First-principles data

monoclinic Si₅C₃ (Cm), under +1.5% shear between [001] and [010] | SCAN | density of states within about 0.2 eV of the Fermi level 0.100 states/eV per atom
tetragonal V₃C₂F (P4̄m2) | WC | theoretical band gap 0.00 eV
trigonal MgZnO₂ (P3m1) | SevenNet-l3i5 (machine-learned potential) | shear modulus (Hill average) 42.51 GPa | Young's modulus (Hill average) 114.1 GPa | elastic constant C11 187.1 GPa | elastic constant C12 102.9 GPa | elastic constant C13 88.11 GPa | elastic constant C33 158.0 GPa
tetragonal Ba₂YCu₃O₈ (P4/mmm), biaxial ε∥ = -0.75%, (100) plane | r2SCAN | lattice constant c 11.34 Å | density 6.615 g/cm³ | mean distance to the nearest neighbour 2.098 Å | shortest distance from Cu to its first shell of neighbours 1.929 Å | longest distance from Cu to its first shell of neighbours 1.986 Å | strain normal to the (100) plane 0.717 %